1. tantalum dioxide (#88), (110) surface, d_slab = 10.2 Å: r²SCAN work function 3.50 eV
2. AlCu₂Ti (#194), (101̄0) surface, d_slab = 10.6 Å: LDA work function 4.12 eV
3. RbPdF6 (R-3m), (11-20) surface, 3.9 Å film: PBEsol work function 8.48 eV
4. Al₈Rh₂Fe, slab cut parallel to the (001) plane, ~11 Å thick, indexed on the ordered crystal's axes, outermost Al replaced by In: r²SCAN (remark: doubtful) work function 4.42 eV
5. MoV₂Ge₆ (#21), (001) surface, d_slab = 6.6 Å: r²SCAN (remark: doubtful) work function 4.32 eV
6. ZnPdYb (#62), (001) surface, d_slab = 15.6 Å: PBEsol work function 2.93 eV
7. CuY₂Se (#63), (100) surface, d_slab = 15.4 Å: PBEsol work function 2.94 eV
8. CeOs2Si2 (I4/mmm), (100) surface, 4.2 Å film: PBEsol work function 4.39 eV
9. Ti₆C₅, slab cut parallel to the (110) plane, about 9 Å thick, with zirconium in place of the outermost titanium: HISS work function 2.23 eV
10. Ca₄Sr₈Ba, slab cut parallel to the (100) plane, ~7 Å thick, indexed on the ordered crystal's axes, outermost Ca replaced by Eu: HSE06 work function 2.56 eV
11. Pt₂YSi (#62), (100) surface, d_slab = 7.3 Å: v2-sregTM work function 4.86 eV
12. Sn₂Ca₄N (#141), (001) surface, d_slab = 21.5 Å: LDA work function 3.38 eV
13. Ca2Zn3Al (Cm), (010) surface, 8.9 Å film: HSE06 work function 3.56 eV
14. Mo₂VNbB₄ (#38), (010) surface, d_slab = 7.9 Å: HISS work function 4.17 eV
15. Ti₂Si (#194), (101̄0) surface, d_slab = 11.4 Å: r²SCAN work function 4.11 eV
16. Sn₆AuNi (#12), (100) surface, d_slab = 9.4 Å: HSE06 work function 4.24 eV
17. CuPd₂Zr (#139), (100) surface, d_slab = 3.9 Å: HSE06 work function 4.10 eV
18. CuCo₄Sc₅ (#123), (110) surface, d_slab = 4.3 Å: PBEsol work function 3.31 eV
19. Hf₅N₄ (#87), (101) surface, d_slab = 11.5 Å: HSEsol work function 3.23 eV
20. 9R lithium, (0001) surface, d_slab = 5.0 Å: PBEsol work function 3.45 eV; vs measured: Li (phase not stated): work function = 2.9 eV (polycrystal, not well substantiated, field emission)
21. Au3Cu2Ge (P4/mmm), (110) surface, 8.8 Å film: PBEsol work function 4.99 eV
22. ordered Sr₀.₅Ca₁.₅Zn (#99), (110) surface, d_slab = 10.5 Å: BLYP work function 1.32 eV
23. Ga₂Nb₃Ti, slab cut parallel to the (010) plane, ~13 Å thick, indexed on the ordered crystal's axes, outermost Ga replaced by In: LDA work function 4.67 eV
24. Bi₄Sc₅Se, slab cut parallel to the (001) plane, ~15 Å thick, indexed on the ordered crystal's axes, outermost Bi replaced by As: PBEsol work function 3.68 eV
25. Ag₂Au₂La (#139), (100) surface, d_slab = 10.0 Å: N12 work function 3.32 eV
26. Nb2Ni (I4/mcm), (100) surface, 6.2 Å film: HSEsol work function 3.55 eV
27. chromium monogermanide (#191), (101̄0) surface, d_slab = 14.3 Å: HISS work function 4.25 eV
28. AgNiPt₄ (#123), (110) surface, d_slab = 7.8 Å: HSE06 (remark: doubtful) work function 5.15 eV
29. ScIrAl2 (Cmcm), (001) surface, 7.0 Å film: PBEsol work function 3.99 eV
30. Sn₂In₃RhSc₃ (#189), (101̄0) surface, d_slab = 12.7 Å: rev-vdW-DF2 work function 3.94 eV
31. GdOs2 (P63/mmc), (10-10) surface, 13.7 Å film: PBEsol work function 3.12 eV
32. Sr2Sc2Bi2S (I4/mmm), (100) surface, 4.9 Å film: r²SCAN work function 2.51 eV